Calculated properties

According to HSE06, Ni4AgNb in F-43m, #216 has a maximum zone-centre vibrational frequency of the computational cell of 399.1 cm⁻¹, a Poisson's ratio (Hill) of 0.325, an isotropic aggregate V_P of 5.735 km/s, a speed of sound (shear waves, polycrystal) of 2.923 km/s and a Debye characteristic temperature from elastic data of 421.4 K. At the HISS level, Cd2ZnSeS2 in Cmc21 shows a maximum zone-centre vibrational frequency of the computational cell of 313.2 cm⁻¹. At the PBEsol level, MgBaN12 in F222, #22 shows a maximum zone-centre vibrational frequency of the computational cell of 2158 cm⁻¹. According to bond-order (force field), Cd3Te2Se in Cm, #8 has a maximum zone-centre vibrational frequency of the computational cell of 211.8 cm⁻¹ and a ΔE_mix vs. R3m CdSe and R3m CdTe of 10.57 meV/atom. According to r2SCAN, ordered Al0.75Ga0.25Sb in P-43m, #215 has a maximum zone-centre vibrational frequency of the computational cell of 333.1 cm⁻¹ and a ΔE_mix vs. F-43m GaSb and F-43m AlSb of 3.029 meV/atom. At the r2SCAN level, CaSb2O6 in C2/m, #12 shows a maximum zone-centre vibrational frequency of the computational cell of 785.2 cm⁻¹. According to MACE-MPA-0+D3(BJ) (machine-learned potential), YHSeS in Pm has a maximum zone-centre vibrational frequency of the computational cell of 2495 cm⁻¹ and a ΔE_mix vs. Pmn21 YHSe2 and Pmn21 YHS2 of 9.911 meV/atom. According to r2SCAN, Nb2BaO6 in C2/m, #12 has a maximum zone-centre vibrational frequency of the computational cell of 850.0 cm⁻¹. At the PET-MAD-S 1.6 (machine-learned potential) level, SnAu4Sb in P4mm, #99 shows a maximum zone-centre vibrational frequency of the computational cell of 137.3 cm⁻¹. At the rVV10 level, PS2 in P2_1, #4 shows a maximum zone-centre vibrational frequency of the computational cell of 463.3 cm⁻¹. At the r2SCAN level, TaAlSrBaO6 in F-43m, #216 shows a maximum zone-centre vibrational frequency of the computational cell of 824.8 cm⁻¹. According to r2SCAN, ordered SrScIn0.25Ga0.75 in I4mm, #107 has a maximum zone-centre vibrational frequency of the computational cell of 246.1 cm⁻¹, a ΔE_mix vs. P4/nmm SrScIn and P4/nmm SrScGa of 5.518 meV/atom and a density of electronic states g(E) within roughly 0.4 eV on either side of the Fermi level of 0.527 states/eV per atom. At the PET-OMat-S (machine-learned potential) level, Co2VTa3 in Fmm2, #42 shows a maximum zone-centre vibrational frequency of the computational cell of 323.8 cm⁻¹. At the HSE06 level, AgPtPdS3 in C2/m, #12 shows a maximum zone-centre vibrational frequency of the computational cell of 361.6 cm⁻¹ and a ΔE_mix vs. P-3m1 Pd2AgS3 and P-3m1 Pt2AgS3 of -15.38 meV/atom. At the PBEsol level, MoHgO4 in C2/c, #15 shows a maximum zone-centre vibrational frequency of the computational cell of 911.1 cm⁻¹. At the r2SCAN level, FeO in Cmcm, #63 (remark: doubtful: the cell's symmetry or starting geometry may have kept it from a lower structure) shows a maximum zone-centre vibrational frequency of the computational cell of 501.8 cm⁻¹. At the HSE06 level, MgCd2ZnS2O2 in Pm shows a maximum zone-centre vibrational frequency of the computational cell of 558.5 cm⁻¹ and a ΔE_mix vs. Pm MgCd2ZnO4 and Pm MgCd2ZnS4 of 7.128 meV/atom. At the MACE-MPA-0 (machine-learned potential) level, NiMoAl2 in Cmmm, #65 shows a maximum zone-centre vibrational frequency of the computational cell of 300.4 cm⁻¹. According to PBEsol, V2Co2SiGe in P-4m2 has a maximum zone-centre vibrational frequency of the computational cell of 397.6 cm⁻¹ and a ΔE_mix vs. F-43m VCoGe and F-43m VCoSi of 0.558 meV/atom. At the PET-OMat-S (machine-learned potential) level, HfMnGe in P-62m shows a maximum zone-centre vibrational frequency of the computational cell of 289.5 cm⁻¹. At the r2SCAN+rVV10 level, GeSO in Cm, #8 shows a maximum zone-centre vibrational frequency of the computational cell of 576.3 cm⁻¹ and a ΔE_mix vs. P63mc GeS2 and P63mc GeO2 of 125.5 meV/atom. According to MACE-MPA-0 (machine-learned potential), ordered La2GaAl2Sn0.5Ge0.5 in Imm2, #44 has a maximum zone-centre vibrational frequency of the computational cell of 338.4 cm⁻¹. At the PBEsol level, SnBa2O4 in P2_1/m, #11 shows a maximum zone-centre vibrational frequency of the computational cell of 654.9 cm⁻¹. According to HSE06, AlKS2 in Ama2, #40 has a maximum zone-centre vibrational frequency of the computational cell of 543.2 cm⁻¹.